Calculated properties

amorphous oxide of In and Zn in the atomic ratio 5:1, In atom (bonded to 6 O; 3.58 Å from the defect) at interstitial H (charge -1; as H on metal; nearest metals In at 1.8 Å, In at 2.3 Å, In at 2.4 Å, In at 3.6 Å and In at 3.7 Å)
functional: r²SCAN
remark: not checked against measurements; a learned potential made the glass; usually not the lowest form at this charge; includes a lasting rearrangement of the glass; without the cell's charged background, about 0.2 eV higher per unit of positive charge; with the core hole its sign may differ
initial-state In 1s core-level shift (CLS) from the mean In binding energy in the defect-free film: -0.02 eV
In 1s binding energy shift in the initial-state approximation, relative to the same atom without the defect: 0.16 eV

Bi substituting for Ti in amorphous Ru50Ti50, unweighted average over sites
functional: PBEsol on r²SCAN geometries
remark: the same calculation in r2SCAN missed its lab check; a learned potential made the glass; only 1 site gave a value; sites were chosen for an easy hop of the host's atom
relative activation energy for vacancy hopping vs Ti (barrier difference less binding): -0.97 eV

HZO in Pc, monoclinic, La replacing Hf neighboring W replacing Hf, polar orthorhombic phase, Hf and Zr in alternate (001) planes, charge -2, spin 3/2, about C1 symmetry, nucleus: O with 1 Hf at 2.01 Å and 2 Zr at 2.02 to 2.15 Å, 2.91 Å from the atom with the most spin
functional: HSE06
¹⁷O A-tensor eigenvalue of smallest magnitude: -6.00 MHz
¹⁷O HFC principal value A_ii (second largest in magnitude): -6.02 MHz
largest-magnitude principal value of the ¹⁷O hyperfine tensor: -8.33 MHz
core spin-polarisation contribution to A_iso(¹⁷O): 0.29 MHz

cyclo[CH2CH2CH2CH2CH2] adsorbed on Al/Ru-terminated RuAl(110)
functional: rev-vdW-DF2
remark: this method missed its lab check on binding energies
ΔG_ads (harmonic approximation, 200 °C, 10 Pa): 0.46 eV
ΔG_ads (harmonic approximation, 300 °C, 10 Pa): 0.71 eV
ΔG_ads (harmonic approximation, 400 °C, 10 Pa): 0.95 eV

amorphous mixed oxide of indium, gallium and zinc in the atomic proportions 3:2:1, O atom (bonded to 3 In and 1 Ga at 1.94 to 2.50 Å), pristine, quenched model 5
functional: r²SCAN
remark: such values missed their lab check; a learned potential made the glass
electric quadrupole coupling constant C_Q of the O-17 nucleus: 3.94 MHz
electric-field-gradient (EFG) asymmetry η: 0.36

amorphous Ga2O3, Ga atom (with a share of the trapped electrons; neighbours O at 1.90, 1.93 and 1.97 Å; nearest metal Ga at 2.50 Å; 1.87 Å from the defect) at an O vacancy holding one H (charge -1; as H on metal; the missing O was bonded to 3 Ga; nearest metals Ga at 1.7 Å, Ga at 1.9 Å, Ga at 2.1 Å, Ga at 3.1 Å and Ga at 3.3 Å)
functional: LAK ΔSCF on r²SCAN geometries
remark: not checked against measurements; a learned potential made the glass; metals trap two of the electrons; includes a lasting rearrangement of the glass; without the cell's charged background, about 0.2 eV higher per unit of positive charge
Ga 2p chemical shift in binding energy, referenced to the average of all Ga sites in the defect-free film: -0.26 eV

gas-phase dissociation SbCl3(OMe2) → SbCl3 + Me2O
functional: PBE0-D3(BJ)//ωB97X-D3(BJ)
remark: not checked against measurements
energy required to break the bond at T = 0 K: 0.38 eV

WF6(g) + 3/4 Si2H6(g) = W(s) + 3/2 SiF4(g) + 9/4 H2(g)
functional: CCSD(T) with measured sublimation enthalpies
reaction enthalpy at 298 K: -6.59 eV

HfO2 in Pca21, F on O's site next to Si on Hf's site, charge +1, at a 3-fold site of O, C1 symmetry, local vibrational mode: the 3rd highest of 3, mostly of atoms other than the defect's Si and F
functional: r²SCAN
squared amplitude of the normalised mass-weighted eigenvector on one O atom at a distance of 1.64 Å from the defect Si: 0.39
squared amplitude of the normalised mass-weighted eigenvector on one O atom at a distance of 1.62 Å from the defect Si: 0.29
squared amplitude of the normalised mass-weighted eigenvector on one O atom at a distance of 1.63 Å from the defect Si: 0.18
squared amplitude of the normalised mass-weighted eigenvector on one O atom at a distance of 1.71 Å from the defect Si: 0.07
proportion of the vibrational mode's kinetic energy localised on the silicon of the defect: 0.02

gaseous SiCl3(NEt2), name: trichloro(diethylamino)silane
functional: binary-encounter-Bethe (BEB) theory on G0W0 levels//ωB97X-D3(BJ)
remark: not checked against measurements
incident electron energy at maximum ionization cross section: 72 eV

rutile tin dioxide, Cr replacing Sn, charge -1, spin 3/2, about D2h symmetry, nucleus: O with 1 Cr at 2.02 Å and 2 Sn at 2.03 to 2.04 Å, 2.02 Å from the atom with the most spin, mean of 4 alike
functional: HSE06
¹⁷O Fermi contact term: 3.25 MHz
anisotropic ¹⁷O hyperfine coupling constant b (A∥ = a + 2b): -1.19 MHz
electric quadrupole interaction constant eQV_zz/h of O-17: 6.27 MHz
EFG asymmetry (V_xx − V_yy)/V_zz: 0.38
Voronoi spin population of the atom: 0.014 electrons
integrated s spin density inside the atomic PAW sphere: -0.001 electrons

zinc sulfide in F-43m, cubic, substitutional Cu on the Zn site at the S-core 30° Shockley partial, Burgers vector 1/6⟨112⟩, line along ⟨110⟩, glide plane (111), core structure: glide set, unreconstructed, one defect per 15.2 Å of line
functional: r²SCAN
remark: not checked against measurements; includes the potential of a charged line, which depends on the cell
Fermi level above the bulk VBM at which the defect at the core changes between charge states +1 and 0: 1.08 eV
Fermi level above the bulk VBM at which the defect at the core changes between charge states 0 and -1: 1.44 eV